formula  symmetry  case  theory  remark  result
NbCrB3  Cmcm, no. 63  -  r2SCAN + SOC  -  anisotropy constant K 0.054 MJ/m³; magneto-crystalline anisotropy energy E_MCA 0.015 meV per magnetic atom
Li2CrVO4  C2/m, no. 12  -  r2SCAN + SOC  -  μ_orb of Cr (spins ∥ [1 0 −0.86]) -0.022 μB; μ_orb of V (spins ∥ [1 0 −0.86]) -0.029 μB
YRuIrP2  I-4m2  -  DFT (r2SCAN)  -  Ru-site V_zz -1.42 ×10²¹ V/m²; unsigned quadrupole coupling constant (QCC) of Ru 15.8 MHz; highest nuclear quadrupole resonance frequency of ruthenium 4.74 MHz
wurtzite-derived zinc silicon nitride  -  silicon-site vacancy (VSi)  r2SCAN with HSE06 band edges  -  unpaired electron count at charge -2 2
Nb2AuB2  Cmmm, no. 65  Au-197 Mossbauer data  DFT (r2SCAN)  -  quadrupole splitting ΔE_Q of Au 1.11 mm/s; Au-site V_zz 9.70 ×10²¹ V/m²; Au-site field-gradient asymmetry parameter 0.69
Zr2Ta3Fe  R-3m, no. 166  -  r2SCAN + SOC  -  anisotropy constant K 1.00 MJ/m³; magneto-crystalline anisotropy energy E_MCA 0.70 meV per magnetic atom
Tl2RuW3O12  C2/m, no. 12  -  DFT (r2SCAN)  -  average volume of thallium atoms by Bader partitioning 33.0 Å³; average volume of ruthenium atoms by Bader partitioning 10.4 Å³; average volume of tungsten atoms by Bader partitioning 8.6 Å³; average volume of oxygen atoms by Bader partitioning 13.9 Å³
praseodymium oxytelluride  I4/mmm, no. 139  nitrogen substitutional on oxygen (NO), in the growth regime where the defect forms most readily  r2SCAN with HSE06 band edges  further charges may be stable  formation energy ΔE_f with the Fermi level at the center of the bandgap 0.42 eV